At the HISS + one-dimensional multiphonon theory with HSE06 coupling level, Ir on Ti's site in tetragonal SrTiO3 in I4/mcm (net spin 1 μB at charge 0 and 0 μB at charge -1) (remark: depends on the cell's size; may include a distortion of the host itself; such values missed their lab check badly, and real capture can be far faster) shows a direct multiphonon capture cross-section at 300 K (electron capture at charge 0) of 4.8e-17 cm².
At the ωB97M-V/SMD//B3LYP-D4 level, the aqueous oxidation of the Si-Si bond of SiH-Si at a corner of a ten-atom cage cut from silicon and capped with H, as on a (111) face (a cluster model of silicon) by H2O2 with HCl (3 further explicit waters, etchant at 1 mol/L, its parts already together, one-step oxidation) (remark: this method missed its lab check) shows a Gibbs energy barrier at 25 °C (largest rise from the reactants or any minimum reached first) of 131.4 kJ/mol and a log10 of the Eyring rate per bond in s⁻¹ (25 °C, 1 mol/L of preassociated etchant) of -10.2.
According to PBEsol ΔSCF on r2SCAN+rVV10 geometries, a surface F atom (bonded to Hf; accepting an H bond from O; 1.6 Å below the adsorbate-free surface's top heavy atom) beside intact adsorbed iPrOH on HfO₂ (amorphous, 6.7 surface F per nm²) (adsorbed at an areal density of 0.84/nm²) (remark: its lab check passed, but had no case like this; one small patch, and a learned potential made the glass; the surface is metastable, as it has a lower form; a bond of the surface opens) has a core-level F 1s binding energy (from the vacuum level of the adsorbate-free surface, calibrated to one measured line) of 690.79 eV.
At the harmonic transition-state theory on rev-vdW-DF2 level, the reaction IrO(chd)* → IrO* + chd* on Ir(100) (chd: 1,3-cyclohexadiene) (remark: this method missed its lab check on barriers; the barrier may be far too high, as the path may not begin at the reactant's lowest pose; DFT didn't follow the whole path; the saddle is mainly another motion than the bond's breaking) shows a log10 of the forward rate constant in s⁻¹ (200 °C) of -1.9, a log10 of the forward rate constant in s⁻¹ (300 °C) of 0.6, a log10 of the forward rate constant in s⁻¹ (400 °C) of 2.4 and a log10 of the backward rate constant in s⁻¹ (300 °C, per site at unit coverages) of -10.1.
According to HSE, Fe_Pt in free-standing monolayer 1T-PtS₂ (remark: a charge is only barely stable) has a most stable charge with Fermi level in mid gap of 0.00 e, a highest stable charge of 1 e and a lowest stable charge of -1 e.
At the r²SCAN level, Cl on S's site next to Na on Zn's site in zinc-blende ZnS in F-43m (charge 0) shows a Bader charge of Zn (mean over 3 atoms 3.0 Å from the defect's centre) of 0.96 e, a Bader charge of S (mean over 3 atoms 3.3 Å from the defect's centre) of -1.02 e, a Bader charge of S (mean over 5 atoms 3.9 Å from the defect's centre) of -0.94 e, a Bader charge of S (mean over 3 atoms 4.6 Å from the defect's centre) of -0.93 e and a Bader charge of Zn (mean over 2 atoms 5.1 Å from the defect's centre) of 0.94 e.
At the r2SCAN+rVV10 level, the band of the bend of OH bonded to Si (mixed with the rock of CH3 bonded to N; the higher in wavenumber of 2 such; one mode per cell) at the reacting site after the step O-HfCl3* + MeNH2 → O-HfCl2(NHMe)* + HCl (earlier: HfCl4 binds at O-H and loses Cl as HCl) on hydroxylated (101) face of α-cristobalite SiO₂ with 4.9 OH nm⁻² present as single silanols (in-plane cell area of 1.6 nm²) (remark: not checked against measurements; the product may have lower forms) shows an infrared intensity (per cell, field normal to the surface) of 12 km/mol.
According to GGA-PBEsol, a 4-atom Sn cluster on TiN(111), with a full layer of F in the places of the next N (lowest form found, unreacted with the surface) (remark: the same calculation in r2SCAN+rVV10 missed its lab check; the program warned about an electronic state; an idealized termination) has a binding energy per atom against free atoms (positive if bound) of 2.53 eV.
At the LAK on r2SCAN geometries level, the metal atom (of those within 4 Å) whose 1s level changes most at interstitial H (charge +1) in non-crystalline In–Ga–Zn oxide with [In]:[Ga]:[Zn] = 3:1:1 (remark: such values missed their lab check; a learned potential made the glass; some sites include a lasting rearrangement of the glass) shows a size of the quadrupole coupling C_Q of ⁶⁷Zn (mean over 6 sites where that is Zn) of 34.5 MHz, a size of the quadrupole coupling C_Q of ⁶⁷Zn (lowest of 6 sites where that is Zn) of 16.8 MHz, a size of the quadrupole coupling C_Q of ⁶⁷Zn (highest of 6 sites where that is Zn) of 49.1 MHz and a scatter (1σ) of the size of the quadrupole coupling C_Q of ⁶⁷Zn (over 6 sites where that is Zn) of 11.0 MHz.
At the one-shot HSE06 on r2SCAN+rVV10 orbitals and geometries level, a free-standing (010) film of 6 cation layers cut from polar orthorhombic (Pca21) HfO2 (polar axis c, 2×1 cell, bare, doped with 2 Y for Hf and 1 O vacancy per 53 Å² cell, dopants in the middle layers) (remark: not checked against measurements; includes the doped film's leaving its phase) shows a solution energy (taking up bixbyite Y2O3 and giving off monoclinic HfO2) of -0.391 eV per Y.
At the PBE0-D3(BJ)/SMD//B3LYP-D4 level, Sn-O scission by HOAc (aqueous, SnO₂ modeled as the cluster Sn(OH)₃-OSn(OH)₃) (plus 3 explicit H2O, etchant conc. 1 M, route beginning with attachment of the incoming group to the metal) (remark: this method missed its lab check; the metal has fewer neighbors than in many solids, so may react far more easily than its film; the metal may hold too few waters; ωB97M-V's barriers on metals are below measured ones; forms with a further bridge, which can be much lower, were left out) shows a Gibbs energy barrier at 25 °C (largest rise from the reactants or any minimum reached first, even off the path) of 44.4 kJ/mol and a log10 of the Eyring rate per bond in s⁻¹ (25 °C, 1 mol/L of etchant) of 5.0.
According to LAK on r2SCAN geometries, an O atom (bonded to 3 In at 2.08 to 2.13 Å) in amorphous In-Ga-Zn oxide (In:Ga:Zn = 10:1:1) (defect-free, quenched sample 5) (remark: such values missed their lab check; a learned potential made the glass) has a quadrupole coupling C_Q of ¹⁷O of 4.08 MHz.
At the HSE06 on r2SCAN geometries level, interstitial Zn in amorphous SiOCN containing 11% H (total cell charge 0, mean over cells of the lowest-energy site) (remark: not checked against measurements; the glass is a bond-switching model) shows a solution energy (against a free Zn atom) of -0.67 eV.
According to r²SCAN, B trapped at a vacancy of Si in VSi2 in P6222 (B next to 5 Si and 5 V) has a shortest B-Si distance of 2.32 Å, a shortest B-V distance of 2.44 Å and a distance of B from the nearest ideal Si site (a vacated one) of 0.00 Å.
At the RPBE on r2SCAN geometries level, vacancy-mediated migration of Mo in Al₃Ru₂ in I4/mmm (on the Ru sublattice, in a pair with one Ru vacancy) (remark: not checked against measurements; an upper bound; activation energies built on it missed their lab check) shows a migration barrier (within the (001) plane) of 2.97 eV, a upper bound on the migration barrier (in all three dimensions) of 6.96 eV and a top of the highest hop in which the guest moves (above the lowest guest-vacancy pair) of 2.38 eV.
According to TASK on r2SCAN geometries, Ti-doped GaN (P63mc, 6.25% of Ga sites substituted, 2.7×10²¹ cm⁻³) (periodic neutral dopants, r2SCAN lattice of the undoped material, dopant site symmetry m, SOC not included) (remark: not checked against measurements; another form is close in energy, and other methods may prefer it; dopant states pin the Fermi level, so the carrier count is an estimate) has a mean energy of the lowest majority-spin Ti d level in the conduction band (above the valence band edge) of 3.50 eV, a bottom of the lowest majority-spin Ti d level in the conduction band (above the valence band edge) of 3.38 eV, a top of the lowest majority-spin Ti d level in the conduction band (above the valence band edge) of 3.74 eV, a filling of the lowest majority-spin Ti d level in the conduction band of 94 % and a share on Ti of the lowest majority-spin Ti d level in the conduction band of 83 %.
At the ωB97M-V with measured sublimation enthalpies level, the reaction Pt(acac)2(g) + 23 O3(g) → Pt(s) + 10 CO2(g) + 23 O2(g) + 7 H2O(g) (acac: acetylacetonate) (remark: this method missed its lab check) shows a reaction enthalpy at 298 K of -94.55 eV.
According to r2SCAN+rVV10, SiH₂I₂ at the H-terminated 4H-SiC(0001) surface, one H atom per topmost Si (non-dissociative adsorption, θ = 1.02 nm⁻²) has a shortest nonbonded distance from adsorbate I to surface H of 3.39 Å, a largest change in Si-H bond length on adsorption of 0.002 Å and a largest change in I-Si bond length on adsorption of 0.002 Å.
According to r²SCAN, Co on C's site in C in Fd-3m (net spin 1 μB at charge 0 and 2 μB at charge -1) (remark: such values missed their lab check) has an emission width at 0 K (hole capture at charge -1) of 0.24 eV.
According to PBEsol on HSE06 geometries, a defect pair of a substitutional S impurity and a F interstitial defect in Si-I (charge 0, spin 1/2, about Cs symmetry, nucleus: Si with 1 S at 2.31 Å and 3 Si at 2.33 to 2.36 Å, 3.96 Å from the atom with the most spin) (remark: probably depends on the cell's size; sensitive to the k-mesh; the isotropic part lacks core polarization) has an isotropic ²⁹Si hyperfine coupling a of -4.68 MHz and an axial ²⁹Si hyperfine coupling b (A∥ = a + 2b) of -4.62 MHz.
At the r2SCAN on PBEsol geometries level, randomly placed Cu atoms on Si sites in NiSi2 in Fm-3m (2.9 per 100 lattice sites, or 4% of the Si sites) shows a density of states at the Fermi level of 0.24 states/(eV atom).
At the rev-vdW-DF2 level, the band of the umbrella of CH3 bonded to N (mixed with the antisymmetric deformation of CH3 bonded to Si; 2 modes per cell) at the reacting site after the step SiMe3* → SiMe2* + Me* (earlier: SiMe3(NMe2) dissociates at its bond to NMe2) on bare Ru(0001) (1.0 nm² cell) (remark: not checked against measurements; the product may have lower forms) shows an infrared intensity (per cell, field normal to the surface) of 1.6 km/mol.
According to r²SCAN, an O atom (bonded to 4 Ga; 2.43 Å from the defect) at an O vacancy (charge +2; the missing O was bonded to 1 In and 2 Ga; nearest metals Ga at 2.2 Å, Ga at 2.4 Å, Ga at 2.8 Å, Ga at 2.8 Å and In at 2.9 Å) in amorphous In-Ga oxide (In:Ga = 1:5) (remark: not checked against measurements; a learned potential made the glass; without the cell's charged background, about 0.2 eV higher per unit of positive charge; with the core hole its sign may differ) has an initial-state O 1s binding-energy shift (relative to its element's mean in the defect-free film) of 0.55 eV and an initial-state O 1s binding-energy shift (relative to the same atom without the defect) of 0.52 eV.
At the r2SCAN+rVV10 level, a loss peak (mostly the scissor of NH2 bonded to Hf) in the infrared difference spectrum (after less before, reacting groups only, field normal to the surface, 20 cm-1 line width) of the step N-HfCl(NH2)2* + NH3 → N-Hf(NH2)3* + HCl (earlier: HfCl4 binds at N-H and loses Cl as HCl, then NH3 replaces the grafted group's Cl with NH2, releasing HCl (twice)) on β-phase Si₃N₄ (0001) surface with areal densities of 6.0 NH₂/nm² and 6.0 NH/nm² (in-plane cell area of 1.5 nm²) (remark: such values missed their lab check in r2SCAN+rVV10; the product may have lower forms) shows a harmonic wavenumber of 1549 cm-1.